the gas-phase reaction In(dmp)3 → In(dmp)2 + dmp, dmp: 3-dimethylaminopropyl by ωB97M-V//PBE0-D3(BJ) (remark: not checked against measurements) => bond-breaking enthalpy at 298 K 279.7 kJ mol⁻¹, Gibbs free energy of reaction at 298 K and 1 bar 209 kJ mol⁻¹, Gibbs free energy of reaction at 500 K and 1 bar 159 kJ mol⁻¹, Gibbs free energy of reaction at 700 K and 1 bar 110 kJ mol⁻¹
the gas-phase reaction GeH3Cl → GeH2Cl + H by ωB97M-V//PBE0-D3(BJ) => bond-breaking enthalpy at 298 K 343.5 kJ mol⁻¹, Gibbs free energy of reaction at 298 K and 1 bar 306 kJ mol⁻¹, Gibbs free energy of reaction at 500 K and 1 bar 280 kJ mol⁻¹, Gibbs free energy of reaction at 700 K and 1 bar 253 kJ mol⁻¹
gas-phase reaction AuMe3(NH3) → AuMe3 + NH3 by ωB97M-V//PBE0-D3(BJ) (remark: this method missed its lab check) => bond-breaking enthalpy at 298 K 112.5 kJ mol⁻¹, Gibbs free energy of reaction at 298 K and 1 bar 68 kJ mol⁻¹, Gibbs free energy of reaction at 500 K and 1 bar 38 kJ mol⁻¹, Gibbs free energy of reaction at 700 K and 1 bar 9 kJ mol⁻¹
the gas-phase reaction ReCp(CO)2(py) → ReCp(CO)2 + pyridine, py: pyridine by ωB97M(2)//PBE0-D3(BJ) (remark: not checked against measurements) => bond-breaking enthalpy at 298 K 199.4 kJ mol⁻¹
gas-phase reaction SiCl2(OH)2 → SiCl2(OH) + OH by CCSD(T)//PBE0-D3(BJ) (remark: not checked against measurements) => bond-breaking enthalpy at 298 K 554.3 kJ mol⁻¹
gas-phase reaction GeCl3(StBu) → GeCl3 + StBu by PBE0-D3(BJ) (remark: not checked against measurements) => bond-breaking enthalpy at 298 K 292.7 kJ mol⁻¹, entropy change of the reaction at 298 K and 1 bar 184 J/(mol K)
gas-phase reaction PtF5 → PtF4 + F by ωB97M-V//PBE0-D3(BJ) (remark: not checked against measurements; unsure, as CCSD(T) disagrees; spin-orbit coupling is treated only roughly) => bond-breaking enthalpy at 298 K 125.5 kJ mol⁻¹, Gibbs free energy of reaction at 298 K and 1 bar 87 kJ mol⁻¹, Gibbs free energy of reaction at 500 K and 1 bar 60 kJ mol⁻¹, Gibbs free energy of reaction at 700 K and 1 bar 33 kJ mol⁻¹
gas-phase reaction GeFCl3 → GeCl3 + F by PBE0-D3(BJ) => bond-breaking enthalpy at 298 K 478.9 kJ mol⁻¹, entropy change of the reaction at 298 K and 1 bar 146 J/(mol K)
gas-phase reaction GeMe(NMe2)3 → Ge(NMe2)3 + Me by ωB97M(2)//PBE0-D3(BJ) => bond-breaking enthalpy at 298 K 325.8 kJ mol⁻¹
gas-phase reaction TeCl(OiPr) → TeCl + OiPr by r2SCAN-D4//PBE0-D3(BJ) (remark: not checked against measurements; spin-orbit coupling is treated only roughly) => bond-breaking enthalpy at 298 K 212.4 kJ mol⁻¹
the gas-phase reaction GaMe2(OSiH3) → GaMe2 + OSiH3 by ωB97M(2)//PBE0-D3(BJ) (remark: not checked against measurements) => bond-breaking enthalpy at 298 K 484.9 kJ mol⁻¹
gas-phase reaction PCl3 → PCl2 + Cl by CCSD(T)//PBE0-D3(BJ) => bond-breaking enthalpy at 298 K 310.7 kJ mol⁻¹
gas-phase reaction InF3(py) → InF3 + pyridine, py: pyridine by PBE0-D3(BJ) (remark: this method missed its lab check) => bond-breaking enthalpy at 298 K 149.9 kJ mol⁻¹, entropy change of the reaction at 298 K and 1 bar 135 J/(mol K)
the gas-phase reaction Cu(OAc)2 → Cu(OAc) + OAc by ωB97M(2)//PBE0-D3(BJ) (remark: not checked against measurements) => bond-breaking enthalpy at 298 K 338.3 kJ mol⁻¹
gas-phase reaction AuMe(PEt3) → AuMe + PEt3 by PBE0-D3(BJ) (remark: this method missed its lab check) => bond-breaking enthalpy at 298 K 205.5 kJ mol⁻¹, entropy change of the reaction at 298 K and 1 bar 152 J/(mol K)
the gas-phase reaction SnCl3(NH2) → SnCl2(NH2) + Cl by PBE0-D3(BJ) => bond-breaking enthalpy at 298 K 344.3 kJ mol⁻¹, entropy change of the reaction at 298 K and 1 bar 133 J/(mol K)
gas-phase reaction Ti(OMe)4(OMe2) → Ti(OMe)4 + Me2O by PBE0-D3(BJ) (remark: not checked against measurements) => bond-breaking enthalpy at 298 K 29.2 kJ mol⁻¹, entropy change of the reaction at 298 K and 1 bar 172 J/(mol K)
gas-phase reaction AlH3(NCMe) → AlH3 + MeCN, NCMe: acetonitrile by ωB97M(2)//PBE0-D3(BJ) (remark: this method missed its lab check) => bond-breaking enthalpy at 298 K 83.7 kJ mol⁻¹
gas-phase reaction Ag(iPr-fmd) → Ag + iPr-fmd, iPr-fmd: N,N'-diisopropylformamidinato by r2SCAN-D4//PBE0-D3(BJ) (remark: not checked against measurements) => bond-breaking enthalpy at 298 K 189.2 kJ mol⁻¹
gas-phase reaction Ta(iBu)F4 → TaF4 + iBu by CCSD(T)//PBE0-D3(BJ) => bond-breaking enthalpy at 298 K 284.2 kJ mol⁻¹
gas-phase reaction Ti(OMe)3(OtBu) → Ti(OMe)3 + OtBu by ωB97M(2)//PBE0-D3(BJ) (remark: not checked against measurements) => bond-breaking enthalpy at 298 K 405.9 kJ mol⁻¹
gas-phase reaction SnCl(OH)3 → Sn(OH)3 + Cl by ωB97M-V//PBE0-D3(BJ) => bond-breaking enthalpy at 298 K 366.2 kJ mol⁻¹, Gibbs free energy of reaction at 298 K and 1 bar 327 kJ mol⁻¹, Gibbs free energy of reaction at 500 K and 1 bar 302 kJ mol⁻¹, Gibbs free energy of reaction at 700 K and 1 bar 276 kJ mol⁻¹
gas-phase reaction AlMe2(OiPr) → AlMe2 + OiPr by ωB97M-V//PBE0-D3(BJ) (remark: not checked against measurements) => bond-breaking enthalpy at 298 K 499.0 kJ mol⁻¹, Gibbs free energy of reaction at 298 K and 1 bar 448 kJ mol⁻¹, Gibbs free energy of reaction at 500 K and 1 bar 410 kJ mol⁻¹, Gibbs free energy of reaction at 700 K and 1 bar 373 kJ mol⁻¹
gas-phase reaction Si(OEt)4 → Si(OEt)3 + OEt by PBE0-D3(BJ) (remark: not checked against measurements) => bond-breaking enthalpy at 298 K 489.7 kJ mol⁻¹, entropy change of the reaction at 298 K and 1 bar 230 J/(mol K)